Calculated properties

## partially I-substituted Si(110):H (one H per top Si atom, 9.6 H nm⁻² exchanged for I), removal of one surface atom as SiI(g), A = 1.25 nm² per surface cell
HSE06//r2SCAN+rVV10 results
remark: not checked against measurements; a rebuilt layer, which a real surface needn't reach; an upper bound
energy cost of removal at the easiest site found, with any ligands abstracted from the surface: 4.42 eV